β-Si3N4 (space group P63/m), B on Si's site next to B on Si's site, charge -1, spin 1/2, about Cs symmetry, nucleus: B with 4 N at 1.56 to 1.73 Å, part of the defect, 1.73 Å from the atom with the most spin
functional: HSE06
nuclear quadrupole coupling constant of ¹¹B: 0.82 MHz
asymmetry parameter η: 0.48
spin-up minus spin-down electron count in the atom's Voronoi cell: -0.011 electrons
integrated s spin density inside the atomic PAW sphere: -0.004 electrons
site-projected net spin of p character (PAW sphere): -0.013 electrons

wurtzite GaN(0001) film sandwiched between two W(110) electrodes under short-circuit boundary conditions, 8 cation planes thick, bcc W strained to fit the film, single domain
functional: r²SCAN+rVV10
remark: not checked against measurements; an interface reacted; a band edge is near the Fermi level in r2SCAN+rVV10, so carriers may spill into the film
out-of-plane internal field E_int in the film (positive if parallel to the polarization): 5.9 MV/cm

HfBr4/H(1 ML, fcc)/Ru(0001), molecular adsorption, coverage 0.99 nm⁻²
functional: vdW-DF2
remark: not checked against measurements
binding energy to the surface (negative if bound): -0.47 eV

O(2×1)/Mo(110) with threefold-hollow adsorption at θ_O = 0.5, F atom (bonded to 2 Mo of the surface; F-surface Mo 2.08 to 2.20 Å) of reacted NF3 (split into N (on Mo) and 3 × F (on Mo)), adsorbed at a surface density of 0.89 × 10¹⁴ per cm²
functional: RPBE ΔSCF on r²SCAN+rVV10 geometries
remark: not checked against measurements; other products may be lower
F 1s core-electron binding energy shift (ΔCEBE) relative to F bound to N in an isolated NF3 molecule once the adsorbate-free substrate's work function is added: -6.22 eV

bare C54-TiSi2(001), reaction Hf(NMe2)4 → C8H23HfN4* + H* (by C-H scission; Hf(NMe2)4 = tetrakis(dimethylamido)hafnium) at a full inhibitor layer of butanal (bound by butanal → C4H7O* + H*; 3.8 per nm²), 1.57 nm² cell, gas at 10 Pa
functional: transition-state theory on rev-vdW-DF2//r²SCAN+rVV10
remark: not checked against measurements; an unconfirmed saddle; the inhibitors move aside, over an unknown barrier; the slab has a lower form; with estimated vibrations
Arrhenius Ea of the reaction from the adsorbed state at 250 °C: 0.99 eV
log10[k(250 °C)/s⁻¹] for the adsorbed precursor state reacting: -1.5
log10 of the reaction probability per impingement at T = 250 °C: -13.1

diamond-cubic Ge (space group Fd-3m), interstitial H, charge +1
functional: PBEsol
separation between the hydrogen atom and each of its 2 nearest germanium atoms: 1.67 Å
H–Ge distance (3rd to 8th nearest Ge atoms): 3.20 Å

reaction NbH2Cp2* → NbHCp2* + H* on Si-terminated NbSi2(10-12)
functional: rev-vdW-DF2
breaking Nb-H bond distance at the TS: 2.60 Å
magnitude of the TS imaginary frequency with the slab atoms held fixed: 512 cm⁻¹
q_ads(TS), net Bader charge: 0.00 e
zero-point energy correction to the forward activation energy: -0.07 eV

TS1 for Ge–O cleavage by H3PO4 in the GeO2 cluster model Ge(OH)3-OGe(OH)3 in aqueous solution, 3 further explicit waters, etchant at 1 mol/L, associative path; at this point: Ge-O forms
functional: B3LYP-D4/C-PCM
interatomic distance r(Ge-O) for the bond to the departing group: 1.774 Å
unsigned wavenumber of the imaginary mode: 85 cm⁻¹
incipient Ge–O bond length: 2.399 Å
entering group–reaction centre–leaving group angle: 85 deg

gas-phase reaction Al(Me-amd)(CH3)2 → Al(CH3NC(CH2)NCH3)(CH3) + CH4, Me-amd: N,N'-dimethylacetamidinate
functional: RPBE//PBE0-D3(BJ)
remark: the same calculation in ωB97M-V missed its lab check on main-group barriers
transition-state enthalpy relative to reactants at 298 K, one step: 245.8 kJ mol⁻¹

hexagonal Zr4Al3 (space group P6/mmm, No. 191), Zr_Al-V_Al pair
functional: RPBE + transition-state theory with r²SCAN vibrations
remark: the same calculation in r2SCAN missed its lab check on diffusion in compounds
log10 D_defect (cm²/s) at 300 °C, in-plane (⊥ c): -17.9

low-density a-InGaZnO4 (ρ = 4.75 g/cm³), Zn atom (bonded to 4 O; to 3 O without the defect; 2.33 Å from the defect) at an O vacancy holding one H (charge +1; as H on metal; the missing O was bonded to 2 Ga and 1 Zn; nearest metals Ga at 1.7 Å, Ga at 1.9 Å, Zn at 2.3 Å, Ga at 3.6 Å and In at 3.8 Å)
functional: LAK on r²SCAN geometries
remark: such values missed their lab check; a learned potential made the glass
C_Q (e²qQ/h) of ⁶⁷Zn: -31.5 MHz

hydroxylated monoclinic HfO2(-111), with 2.3 terminal OH and 2.3 bridging OH per nm², O atom (in C2H7OSi; bonded to H and Si, and to Hf of the surface) of the adsorbed product of the step O-SiMe2(NMe2)* + H2O → O-SiMe2(OH)* + HNMe2 (earlier: SiMe2(NMe2)2 binds at O-H and loses NMe2 as HNMe2), coverage 0.76 per nm²
functional: r²SCAN ΔSCF on r²SCAN+rVV10 geometries
remark: not checked against measurements; the product may have lower forms
O 1s core-level shift with respect to O bound to 2 H atoms in gaseous H2O: -1.63 eV
initial-state component of the O 1s binding energy shift with respect to O coordinated by 2 H atoms in gaseous H2O: 1.29 eV
final-state relaxation contribution to the O 1s chemical shift from oxygen bonded to 2 hydrogen atoms in the free H2O molecule: -2.92 eV

otherwise clean GaN(11-20), reaction NH3(g) + C2H5* → NH2* + C2H6(g) (exchange with a surface group; the molecule's H atom bonds to the surface group's C atom, and the rest of the molecule stays on the surface) at a surface Ga atom, a neighbouring N bears H, 1.14 nm² cell
functional: r²SCAN+rVV10
TS distance between the H and C atoms that become bonded: 1.41 Å
transition-state interatomic distance of the N–H bond broken in the reaction: 1.41 Å
transition-state interatomic distance of the Ga–C bond broken in the reaction: 2.18 Å
minimum possible magnitude of the imaginary frequency at the saddle point: 1336 cm⁻¹

otherwise H-covered Si0.5Ge0.5(001)-2×1, strained to the lattice of Si (−2.0%), reaction SiH2Cl2(g) → SiH2Cl* + Cl* (dissociative adsorption; SiH2Cl goes to the Ge atom and Cl to the Si atom) at the two atoms of one dimer (bare Si and bare Ge), 2.36 nm² cell
functional: r²SCAN+rVV10
remark: one random arrangement of the alloy
d_Si-Ge (new bond, final state): 2.37 Å
d_Cl-Si (new bond, final state): 2.08 Å

the gas-phase reaction SnCl3(OSiMe3) → SnCl3 + OSiMe3
functional: PBE0-D3(BJ)
length of the Sn-O bond to the dissociating ligand before dissociation: 1.911 Å
Wiberg-Mayer bond order to the leaving group (total): 0.77
k_rel (relaxed force constant) of the bond undergoing dissociation: 385 N/m
net Bader charge on the leaving group in the reactant: -0.59 e
De to unrelaxed fragments: 373 kJ mol⁻¹

amorphous 1:1:4 indium-gallium-zinc oxide, Ga atom (bonded to 4 O; 3.52 Å from the defect) at an O vacancy holding two H (charge +2; as one H on metal and a hydroxyl; the missing O was bonded to 1 In and 3 Zn; nearest metals Zn at 1.9 Å, Zn at 2.0 Å, Zn at 2.4 Å, In at 2.6 Å and Ga at 3.1 Å)
functional: r²SCAN
remark: such values missed their lab check; a learned potential made the glass
⁷¹Ga quadrupole coupling constant (C_Q): 15.6 MHz
electric field gradient asymmetry parameter: 0.46

amorphous In-Ga-Zn oxide (In:Ga:Zn = 5:1:6), 12 O atoms (those within 4 Å of the defect) at an O vacancy holding one H (charge +1; as H on metal; the missing O was bonded to 2 In and 2 Zn; nearest metals Zn at 2.2 Å, In at 2.2 Å, Zn at 2.6 Å, Zn at 2.6 Å and In at 2.7 Å)
functional: r²SCAN
remark: not checked against measurements; a learned potential made the glass; without the cell's charged background, about 0.2 eV higher per unit of positive charge
mean initial-state chemical shift in O 1s binding energy with respect to the same sites in the defect-free host: 0.08 eV

aqueous cleavage of the Si-O bond of Si(OH)2-O in the ring Si(OH)2O(Si(OH)2O)3 (a cluster model of SiO2) by acid hydrolysis with H3O⁺, with 3 extra explicit water molecules and 1 M etchant, via an associative route
functional: ωB97M-V/SMD//B3LYP-D4
remark: this method missed its lab check; probably too high, as the hydronium must stay beside the bond
contribution of the gas-phase electronic energy to Δ‡G at T = 25 °C: -20.6 kJ mol⁻¹
implicit solvation contribution to the free energy barrier at 25 °C: 25.6 kJ mol⁻¹
ΔZPE term of the free-energy barrier ΔG‡ at 25 °C: 14.5 kJ mol⁻¹
thermal correction to ΔH‡ at 25 °C (ZPE not included): -6.2 kJ mol⁻¹
entropy term (-TΔS) of the free energy barrier at 25 °C: 69.7 kJ mol⁻¹

Ga dangling bond (backed by two As and one O) with Si in place of the Ga near the interface of Al2O3 on cation-terminated In0.5Ga0.5As(001), interface 1 (cation-terminated upper (001) face of In0.5Ga0.5As under Al2O3), 0.4 Å into In0.5Ga0.5As
functional: HISS
remark: one site in one model; the defect moves or rebonds away from this site; a hybrid's energy for a metal is a doubtful reference; not checked against measurements
passivation reaction energy (negative if exothermic) exchanging atoms with Si and α-Ga (Fermi level at mid-gap of In0.5Ga0.5As): 0.90 eV

gas-phase reaction cod → cyclo[CH2CHCHCH2CHCHCHCH] + H2, cod: 1,5-cyclooctadiene
functional: CCSD(T)//PBE0-D3(BJ)
remark: the same calculation in ωB97M-V missed its lab check on main-group barriers
transition-state enthalpy relative to reactants at 298 K, one step: 278.7 kJ mol⁻¹

ZrO2 with the monoclinic P21/c structure, Sr acceptors on 6.25% of the cation sublattice, O-site vacancies (3.12%) providing charge compensation, stress-free, Zr30Sr2O62 SQS supercell, one configuration
functional: HSE06 on r²SCAN+rVV10 geometries
remark: not checked against measurements
computed electronic band gap (counting any defect levels): 4.89 eV

4H-carborundum, hafnium at the silicon position (HfSi), 4H phase, k-type Si position, uncharged, defect conc. 1E20/cm3
functional: HSE06 (partly with r²SCAN force constants) + T-matrix and Boltzmann transport
remark: the same calculation in r2SCAN missed its lab check; from a small supercell, whose images affect the defect strongly
average inverse phonon lifetime due to defects at 2 THz: 5.6 ns⁻¹
average inverse phonon lifetime due to defects at 3 THz: 350 ns⁻¹
average inverse phonon lifetime due to defects at 4 THz: 460 ns⁻¹
average inverse phonon lifetime due to defects at 6 THz: 80 ns⁻¹
average inverse phonon lifetime due to defects at 8 THz: 78 ns⁻¹
average inverse phonon lifetime due to defects at 12 THz: 76 ns⁻¹

Au_W defect in a free-standing 2H-WS2 monolayer
functional: HSE06
charge state with the lowest formation energy at midgap EF: 0.00 e
maximum stable charge state: 1 e
most negative stable charge state: -1 e

In-substituted Si3Ge (P-4m2, 6.25% of Ge atoms replaced, dopant density 7.5×10²⁰ cm⁻³), atomically ordered alloy, neutral dopants on a regular lattice, r2SCAN cell of the dopant-free crystal, SOC off
functional: HSE06 on r²SCAN geometries
remark: this method missed its lab check
rigid-band c-axis hole optical mass of the dopant-free host at the same carrier concentration: 0.347 m_e
conductivity effective mass perpendicular to c for the undoped host with rigid bands at the same hole concentration: 0.349 m_e